Simulation summary

vapor-phase oxidative addition (OA) step RhCl(CO) + SiH2Cl2 → Rh(SiH2Cl)Cl2(CO) | ωB97X-D3(BJ) | transition-state entropy at 298 K and 1 bar (relative to the separated reactants, singlet path, step 2 of 2) -174.7 J/(mol K) | zero-point contribution to the transition-state enthalpy (relative to the separated reactants, singlet path, step 2 of 2) 3.5 kJ/mol
gas-phase ligand exchange RuCp2 + AlH3 → RuHCp + AlH2Cp | ωB97X-D3(BJ) | transition-state entropy at 298 K and 1 bar (relative to the separated reactants, singlet path, step 1 of 2) -133.1 J/(mol K) | zero-point contribution to the transition-state enthalpy (relative to the separated reactants, singlet path, step 1 of 2) 5.5 kJ/mol
gas-phase reaction CoCp(CO)2 + Si(CH3)(OSiH3)3 → Co(CH3)(CO)2 + Si(OSiH3)3(cyclo[CHCHCHCHCH]), second reactant: a molecular model of a methyl; surface modeled: a low-k organosilicate | ωB97X-D3(BJ) | transition-state entropy at 298 K and 1 bar (relative to the separated reactants, singlet path, step 2 of 2) -215.8 J/(mol K) | zero-point contribution to the transition-state enthalpy (relative to the separated reactants, singlet path, step 2 of 2) -0.5 kJ/mol
metathesis reaction RhCl(CO)2 + AlH(CH3)2 → RhH(CO)2 + Al(CH3)2Cl in the gas phase | ωB97X-D3(BJ) | transition-state entropy at 298 K and 1 bar (relative to the separated reactants, singlet path, step 2 of 2) -198.4 J/(mol K) | zero-point contribution to the transition-state enthalpy (relative to the separated reactants, singlet path, step 2 of 2) 9.5 kJ/mol
gas-phase silylation Ir(acac)(CO)2 + SiH2Cl2 → Ir(SiHCl2)(CO)2 + Hacac, Hacac: acetylacetone (enol), acac: acetylacetonate | ωB97X-D3(BJ) | transition-state entropy at 298 K and 1 bar (relative to the separated reactants, singlet path, step 2 of 2) -154.3 J/(mol K) | zero-point contribution to the transition-state enthalpy (relative to the separated reactants, singlet path, step 2 of 2) -5.3 kJ/mol
addition reaction MoO2Cl2 + BCl3 → MoO(BCl2O)Cl3 in the gas phase | ωB97X-D3(BJ) | transition-state entropy at 298 K and 1 bar (relative to the separated reactants, singlet path) -183.6 J/(mol K) | zero-point contribution to the transition-state enthalpy (relative to the separated reactants, singlet path) 4.2 kJ/mol
gas-phase ligand exchange Pt(MeCp)(CH3)3 + AlH3 → PtH(MeCp)(CH3)2 + AlH2(CH3) | ωB97X-D3(BJ) | transition-state entropy at 298 K and 1 bar (relative to the separated reactants, singlet path, step 2 of 2) -165.1 J/(mol K) | zero-point contribution to the transition-state enthalpy (relative to the separated reactants, singlet path, step 2 of 2) 11.3 kJ/mol
gas-phase reaction Hf(N(CH3)2)4 + cyclo[NHSiH2NHSiH2] → Hf(NHSiH2NHSiH2N(CH3)2)(N(CH3)2)3, second reactant: a molecular model of a silazane ring of two Si; surface modeled: silicon nitride | ωB97X-D3(BJ) (remark: a structure keeps a stray imaginary mode) | transition-state entropy at 298 K and 1 bar (relative to the separated reactants, singlet path, step 2 of 2) -227.3 J/(mol K) | zero-point contribution to the transition-state enthalpy (relative to the separated reactants, singlet path, step 2 of 2) 15.4 kJ/mol
vapor-phase oxidative addition (OA) step Mo(CO)5 + SiH4 → MoH(SiH3)(CO)5 | ωB97X-D3(BJ) | transition-state entropy at 298 K and 1 bar (relative to the separated reactants, singlet path, step 2 of 2) -141.8 J/(mol K) | zero-point contribution to the transition-state enthalpy (relative to the separated reactants, singlet path, step 2 of 2) 2.5 kJ/mol
exchange reaction Ir(acac)(CO)2 (g) + SiH2I2 (g) → IrI(CO)2 (g) + SiH2IOC(CH3)(CHC(CH3)(O)) (g), acac: acetylacetonate | ωB97X-D3(BJ) | transition-state entropy at 298 K and 1 bar (relative to the separated reactants, singlet path, step 2 of 2) -176.5 J/(mol K) | zero-point contribution to the transition-state enthalpy (relative to the separated reactants, singlet path, step 2 of 2) 0.8 kJ/mol
gas-phase ligand exchange Ru(EtCp)(dmpd) + AlH3 → RuH(EtCp) + AlH2(dmpd), dmpd: 2,4-dimethylpentadienyl | ωB97X-D3(BJ) | transition-state entropy at 298 K and 1 bar (relative to the separated reactants, singlet path, step 1 of 2) -171.1 J/(mol K) | zero-point contribution to the transition-state enthalpy (relative to the separated reactants, singlet path, step 1 of 2) 8.0 kJ/mol
gas-phase ligand exchange Rh(cod)Cp + AlH3 → RhH(cod) + AlH2Cp, cod: 1,5-cyclooctadiene | ωB97X-D3(BJ) | transition-state entropy at 298 K and 1 bar (relative to the separated reactants, singlet path, step 1 of 2) -165.2 J/(mol K) | zero-point contribution to the transition-state enthalpy (relative to the separated reactants, singlet path, step 1 of 2) 7.2 kJ/mol
metathesis reaction RhCl(CO)2 + Si2H6 → RhH(CO)2 + SiH3SiH2Cl in the gas phase | ωB97X-D3(BJ) | transition-state entropy at 298 K and 1 bar (relative to the separated reactants, singlet path, step 2 of 2) -175.1 J/(mol K) | zero-point contribution to the transition-state enthalpy (relative to the separated reactants, singlet path, step 2 of 2) 5.5 kJ/mol
metathesis reaction MoO2Br2 + BCl3 → MoO2BrCl + BBrCl2 in the gas phase | ωB97X-D3(BJ) | transition-state entropy at 298 K and 1 bar (relative to the separated reactants, singlet path, step 2 of 2) -169.7 J/(mol K) | zero-point contribution to the transition-state enthalpy (relative to the separated reactants, singlet path, step 2 of 2) 0.5 kJ/mol
the gas-phase ligand exchange Rh(C2H4)2Cp + AlCl3 → Rh(C2H4)2Cl + AlCpCl2 | ωB97X-D3(BJ) | transition-state entropy at 298 K and 1 bar (relative to the separated reactants, singlet path, step 1 of 2) -194.8 J/(mol K) | zero-point contribution to the transition-state enthalpy (relative to the separated reactants, singlet path, step 1 of 2) 1.3 kJ/mol